According to r2SCAN+D3(BJ), C12Cl8N4S2 (space group C2/m, No. 12) (under an applied pressure of 1 GPa) has a mean atomic volume of 16 Å³ per atom.
According to r2SCAN meta-GGA, Cu2P2O7 (space group P21/c) has an electron band mass of 2.25 m_0.
According to r2SCANh, CuTlS2 (space group P-4m2) (remark: doubtful: the k-points may have missed a band edge, or a crossing of bands) has a calculated E_g^dir of 0.273 eV.
According to HSE06 hybrid DFT, MnAu7 (space group Fm-3m) (on the lattice of MnRh7) has a density of states within about 0.4 eV of the Fermi energy of 0.255 states/eV per atom and a largest local magnetic moment (spin contribution) of 4.323 μ_B.
According to HSE06 hybrid DFT, La3CuSnSe7 (space group P63, No. 173) has a calculated bandgap energy of 2.3 eV.
According to PBEsol+DMFT, FeCr2SnO6 (space group R3, No. 146) has a highest long-lived on-site d-electron moment in the paramagnetic (PM) phase of 3.835 μ_B and a max. instantaneous d moment of 3.858 μ_B.
According to DFT (PBEsol), auricupride (AuCu3) (strained +3.6% in shear between [001] and [110]) has a density of states within about 0.2 eV of the Fermi energy of 0.290 states/eV per atom, an average Fermi velocity of 8.550 10⁵ m/s, a strain energy of 3.263 meV atom⁻¹ and a shearing stress of 2.639 GPa.
According to SOGGA, LuY2Fe9 (space group R-3m, No. 166) (remark: doubtful: it includes the strain energy of another functional's geometry) has an E_f of -0.1 eV per atom.
At the HSE06 hybrid DFT level, Li2Ba2BiSb (space group Imma, No. 74) (+2% (001) biaxial strain, out-of-plane dimension fixed) shows an average nearest-neighbor distance ⟨d_NN⟩ of 3.153 Å, a d_min(Bi–first shell) of 3.035 Å and a d_max from Bi to its first coordination shell of 3.035 Å.
At the HSE03 level, alpha-B (space group R-3m, No. 166) (-0.8% [11-20] uniaxial strain) shows a calculated E_g^dir of 2.183 eV and a direction-averaged hole mass m_h (harmonic mean) of 0.268 m_0. In experiments on B (amorphous), the smallest direct gap is 1.38 eV (film, from spectral dependence of imaginary permittivity, optical constants). In experiments on unstrained B (β-rhombohedral, R-3m), the hole mass is 1.8 m_e.
At the evGW@r2SCAN level, Mg3HgZn2S6 (space group P1, No. 1) (Cm ordered phase, 40% dissimilar pairs) shows a calculated bandgap energy of 3.6 eV.
According to rVV10, Zr2Sn2S7Se (space group P3m1, No. 156) has a direction-averaged hole mass m_h (harmonic mean) of 0.549 m_0, a VRH shear modulus G of 21.89 GPa, an E_Hill of 54.91 GPa, an elastic constant C11 of 120.8 GPa and an elastic constant C12 of 29.81 GPa.